Simulation summary

HSE06 gives Tc_Si in α-quartz silicon(IV) oxide (charge -1, spin 2, about C2 symmetry, nucleus: Si with 4 O at 1.58 to 1.63 Å, 3.19 Å from the atom with the most spin, mean of 2 alike) (remark: the isotropic part lacks core polarization) an isotropic ²⁹Si hyperfine coupling a of -5.81 MHz and an axial ²⁹Si hyperfine coupling b (A∥ = a + 2b) of -0.68 MHz.

DD-PBE0 on HSE06 geometries gives Cr_Si in 3C-carborundum [F-43m] (3C polytype, charge 0, spin 1, about Td symmetry, nucleus: Si with 4 C at 1.88 to 1.89 Å, 3.09 Å from the atom with the most spin, mean of 12 alike) (remark: the isotropic part lacks core polarization) an isotropic ²⁹Si hyperfine coupling a of -14.9 MHz and an axial ²⁹Si hyperfine coupling b (A∥ = a + 2b) of -1.09 MHz.

HSE06 predicts that Mn_Si in Si2N2O (disilicon dinitride oxide) [Cmc21] (charge 0, spin 3/2, about C1 symmetry, nucleus: Si with 1 O at 1.62 Å and 3 N at 1.70 to 1.73 Å, 3.02 Å from the atom with the most spin) (remark: the isotropic part lacks core polarization) has an isotropic ²⁹Si hyperfine coupling a of -6.66 MHz and an axial ²⁹Si hyperfine coupling b (A∥ = a + 2b) of -0.75 MHz.

r2SCAN on HSE06 geometries gives Mg_Si–Si_N in beta-trisilicon tetranitride [P63/m] (charge -2, spin 1/2, on the N site with 3 Si at a mean 1.74 Å, about Cs symmetry, nucleus: Si with 3 N at 1.76 to 1.78 Å and 1 Si at 2.21 Å, 2.21 Å from the atom with the most spin, mean of 2 alike) (remark: the isotropic part lacks core polarization) an isotropic ²⁹Si hyperfine coupling a of 16.2 MHz and an axial ²⁹Si hyperfine coupling b (A∥ = a + 2b) of -2.76 MHz.

PBEsol on HSE06 geometries predicts that W_Si in zincblende Si0.5Ge0.5 (an ordered alloy, charge 0, spin 1, about Td symmetry, nucleus: Si with 4 Ge at 2.40 Å, 3.95 Å from the atom with the most spin, mean of 12 alike) (remark: the isotropic part lacks core polarization) has an isotropic ²⁹Si hyperfine coupling a of -21.2 MHz and an axial ²⁹Si hyperfine coupling b (A∥ = a + 2b) of -1.11 MHz.

r2SCAN on HSE06 geometries gives B on Si's site next to Si on Hf's site in HfSiO4 [I41/amd] (charge -2, spin 1/2, about Cs symmetry, nucleus: Si with 3 O at 1.75 to 1.80 Å, part of the defect and with the most spin) (remark: the isotropic part lacks core polarization) an isotropic ²⁹Si hyperfine coupling a of -2493 MHz and an axial ²⁹Si hyperfine coupling b (A∥ = a + 2b) of -49.9 MHz.

HSE06 gives Se_Si–Cl_i in Si (elemental silicon) (charge 0, spin 1/2, about Cs symmetry, nucleus: Si with 4 Si at 2.35 to 2.37 Å, 5.82 Å from the atom with the most spin, mean of 2 alike) (remark: probably depends on the cell's size; sensitive to the k-mesh; the isotropic part lacks core polarization) an isotropic ²⁹Si hyperfine coupling a of -20.7 MHz and an axial ²⁹Si hyperfine coupling b (A∥ = a + 2b) of -0.36 MHz.

DD-PBE0 on HSE06 geometries predicts that Si on La's site next to interstitial O in hexagonal La2O3 [P-3m1] (charge 0, spin 1/2, about C1 symmetry, nucleus: Si with 4 O at 1.65 to 1.66 Å, part of the defect, 3.07 Å from the atom with the most spin) (remark: this charge is never the stable one; the isotropic part lacks core polarization) has an isotropic ²⁹Si hyperfine coupling a of 16.3 MHz and an axial ²⁹Si hyperfine coupling b (A∥ = a + 2b) of -0.58 MHz.

HSE06 predicts that Si_Hf–W_Hf in monoclinic hafnium(IV) oxide (charge +1, spin 1/2, about C1 symmetry, nucleus: Si with 4 O at 1.64 to 1.71 Å, part of the defect, 3.82 Å from the atom with the most spin) (remark: the isotropic part lacks core polarization) has an isotropic ²⁹Si hyperfine coupling a of -0.50 MHz and an axial ²⁹Si hyperfine coupling b (A∥ = a + 2b) of -0.29 MHz.

DD-PBE0 on HSE06 geometries gives Si on Zr's site next to Si on Zr's site in monoclinic ZrO2 [P21/c] (charge +1, spin 1/2, about C1 symmetry, nucleus: Si with 4 O at 1.64 to 1.66 Å, part of the defect, 2.89 Å from the atom with the most spin) (remark: the isotropic part lacks core polarization) an isotropic ²⁹Si hyperfine coupling a of 16.7 MHz and an axial ²⁹Si hyperfine coupling b (A∥ = a + 2b) of -0.61 MHz.